DFT results

vacancy-compensated Zn-doped Hf0.5Zr0.5O2 in the antipolar Pbca structure, 3.12% Zn on cation sites, 1.56% V_O on O sites, polar-phase (111) in-plane lattice, ε∥ = -2%, this phase in its lowest-energy epitaxial orientation, single quasirandom Zr16Hf15ZnO63 supercell | r2SCAN+rVV10 | effective coordination number of Zn 5.7 | mean bond length of Zn 2.116 Å | effective coordination number of Hf 6.7 | mean bond length of Hf 2.116 Å | effective coordination number of Zr 6.8 | mean bond length of Zr 2.136 Å